First-principles data

formula	space group	case	method	remark	Fermi contact hyperfine parameter a of ¹¹⁵In [MHz]	axial hyperfine parameter b for indium-115 (with A∥ = a + 2b) [MHz]
bixbyite In2O3	Ia-3	Mn on In's site, charge 0, spin 2, on the In site with 6 O at a mean 2.19 Å, about C2 symmetry, nucleus: In with 6 O at 2.16 to 2.24 Å, 3.75 Å from the atom with the most spin, mean of 2 alike	DD-PBE0 on HSE06 geometries	the isotropic part lacks core polarization	10.6	0.52
InGaZnO4	P2/m	Si on Ga's site next to a vacancy of Zn, Ga and Zn ordered in rows, charge 0, spin 1/2, about C1 symmetry, nucleus: In with 6 O at 2.10 to 2.28 Å, 4.59 Å from the atom with the most spin	HSE06	this charge is never the stable one; the isotropic part lacks core polarization	-13.8	0.43
InP (indium monophosphide)	-	indium vacancy, charge -2, spin 1/2, about C3v symmetry, nucleus: In with 4 P at 2.51 to 2.59 Å, 4.9 Å from the atom with the most spin, mean of 6 alike	DD-PBE0 on HSE06 geometries	the isotropic part lacks core polarization	-8.05	0.18